Calculations on CsAcSeTe [#160] (-2.4% strain along the [0001] axis, no transverse cell relaxation) with PET-OMat-S (machine-learned potential) yield an energy relative to the unstrained structure of 3.047 meV per atom and an axial stress under uniaxial loading (tensile positive) of -0.973 GPa.
Calculations on TiFeNiAl [#216] (biaxial ε_∥ = +3%, (001) plane) with PET-OMat-S (machine-learned potential) yield an energy relative to the unstrained structure of 12.69 meV per atom and a half-trace of the in-plane stress tensor (compression negative) of 6.117 GPa.
Calculations on SrMgS2O8 [#148] (+3% biaxial strain in (0001), no Poisson relaxation) with vdW-DF3-opt1 yield an energy relative to the unstrained structure of 9.987 meV per atom and a half-trace of the in-plane stress tensor (compression negative) of 4.563 GPa.
Calculations on chalcopyrite CuInTe2 (biaxial ε_∥ = -0.5%, (110) plane) with PET-OMAD-S (machine-learned potential) yield an energy relative to the unstrained structure of 0.387 meV per atom and a half-trace of the in-plane stress tensor (compression negative) of -0.417 GPa.
Calculations on InAl2NP2 [#44] (biaxial ε_∥ = +1.5%, (001) plane) with PET-OMat-S (machine-learned potential) yield an energy relative to the unstrained structure of 3.094 meV per atom and a half-trace of the in-plane stress tensor (compression negative) of 1.773 GPa.
Calculations on GaCl [#63] (uniaxial [001] strain of +1.6%) with rVV10 yield an energy relative to the unstrained structure of 0.769 meV per atom and an axial stress under uniaxial loading (tensile positive) of 0.562 GPa.
With DFT-PBEsol, we obtain for CsRb2BiF6 [#146] (biaxial ε_∥ = -1%, (0001) plane) an energy relative to the unstrained structure of 0.630 meV per atom and a half-trace of the in-plane stress tensor (compression negative) of -0.428 GPa.
Calculations on D022 TaAl3 (biaxial ε_∥ = -1%, (001) plane) with MACE-MPA-0 (machine-learned potential) yield an energy relative to the unstrained structure of 3.728 meV per atom and a half-trace of the in-plane stress tensor (compression negative) of -4.000 GPa.
With DFT-r2SCAN, we obtain for GeSi7 [#25] (uniaxial [001] strain of +2%) an energy relative to the unstrained structure of 3.328 meV per atom and an axial stress under uniaxial loading (tensile positive) of 2.680 GPa.
With MACE-MPA-0 (machine-learned potential), we obtain for orthorhombic YInO3 (+2.25% [001]/[010] shear strain) an energy relative to the unstrained structure of 0.994 meV per atom and a shear stress τ of 1.060 GPa.
Calculations on Al2GeSe [#122] (+3% biaxial strain in (001), no Poisson relaxation) with DFT-r2SCAN yield an energy relative to the unstrained structure of 17.69 meV per atom and a half-trace of the in-plane stress tensor (compression negative) of 3.738 GPa.
With DFT-r2SCAN, we obtain for CdZn4Se4Te [#160] (+1.6% biaxial strain in (11-20), no Poisson relaxation) an energy relative to the unstrained structure of 5.308 meV per atom and a half-trace of the in-plane stress tensor (compression negative) of 2.054 GPa.